First-principles data

Ga4AlP4As [R3m]
functional: PET-MAD-S 1.6 (machine-learned potential)
ΔH_f: -0.54 eV/atom

RbPbInP2 [P-4m2]
functional: PBE+D3
ΔH_f: -0.08 eV/atom

Li4H3O3Cl [P2_1/m]
functional: PW91
ΔH_f: -1.75 eV/atom

Mg4CdZnO6 [P2/m]
functional: PBEsol
ΔH_f: -2.25 eV/atom

MnFeCoNi [P3m1]
functional: MACE-MPA-0 (machine-learned potential)
ΔH_f: 0.04 eV/atom

Pt3Cd3Ga2 [Pm]
functional: PBE
ΔH_f: -0.28 eV/atom

Ni2In-type Mn2Sn [P63/mmc]
functional: SevenNet-l3i5 (machine-learned potential)
ΔH_f: 0.12 eV/atom

Ti2NbVN4 [R3m]
functional: PBEsol
ΔH_f: -1.57 eV/atom

WAl [P-6m2]
functional: PET-OMat-S (machine-learned potential)
ΔH_f: 0.01 eV/atom

Zr3SSe4Te [P3m1]
functional: PBE+D3(BJ)
ΔH_f: -1.32 eV/atom

In4PAs2Sb [Cm]
functional: PET-MAD-S 1.6+D3(BJ) (machine-learned potential)
ΔH_f: -0.30 eV/atom

LiYF4 [R-3m]
functional: PET-MAD-S 1.6 (machine-learned potential)
ΔH_f: -3.92 eV/atom

TiSnNbS6 [Cm]
functional: PBE+D3(BJ)
ΔH_f: -0.98 eV/atom

MnNb2O6 [P4_2/mnm]
functional: PBEsol
ΔH_f: -2.49 eV/atom

Cu2HgSiTe4 [Aem2]
functional: r2SCAN+D3(BJ)
remark: doubtful: it includes the strain energy of another functional's geometry
ΔH_f: -0.10 eV/atom

Ba2SrHf3O9 [P-3m1]
functional: PBEsol
remark: doubtful: it includes the strain energy of another functional's geometry
ΔH_f: -3.51 eV/atom

MoGe3 [Pm-3n]
functional: PET-OMat-S (machine-learned potential)
ΔH_f: 0.25 eV/atom

InSb3Te6 [R3m]
functional: PBE+D3
remark: doubtful: it includes the strain energy of another functional's geometry
ΔH_f: -0.17 eV/atom

CaScGaC2 [P-4m2]
functional: LDA
ΔH_f: 0.74 eV/atom

InGaPSb [R3m]
functional: SCAN
remark: doubtful: it includes the strain energy of another functional's geometry
ΔH_f: -0.12 eV/atom

LaYLu2O6 [Pm]
functional: PW91
remark: doubtful: it includes the strain energy of another functional's geometry
ΔH_f: -3.54 eV/atom

Co6PtNi [P-6m2]
functional: PBEsol
ΔH_f: -0.04 eV/atom

Sn3Se2Te [P-3m1]
functional: r2SCAN
ΔH_f: -0.35 eV/atom

NbMnFe4 [P6_3mc]
functional: PBEsol
ΔH_f: -0.09 eV/atom